Formula	Theory	Remark	Result
CoS$_2$ (100)/AlGaAs$_2$ (001) [zincblende (100)]	r²SCAN+rVV10	this method failed a lab check: work of separation	work of separation W$_{sep}$ 0.795 J/m²
film of NiW on Al$_2$O$_3$	r²SCAN	a learned potential made the glass; this method failed a lab check: effective work function on HfO₂	effective work function 4.20 eV
SrFI/HfSSe vdW heterojunction	HSE06 with r²SCAN's spin-orbit shift	-	calculated band gap E$_g$ of HfSSe 1.41 eV; calculated band gap E$_g$ of SrFI 5.42 eV
film of CoIr on Al$_2$O$_3$	r²SCAN	a learned potential made the glass; this method failed a lab check: effective work function on HfO₂	effective work function 4.83 eV